{"formula": "CHfN3Zr3", "sg": "P4mm, no. 99", "xc": "r²SCAN", "ρ_calc [g/cm^3]": 8.617, "mean NN distance [Å]": 2.278, "cell length a [Å]": 3.253, "lattice parameter c [Å]": 9.216, "⟨d_NN⟩ (Zr site, 6-fold coordination) [Å]": 2.305}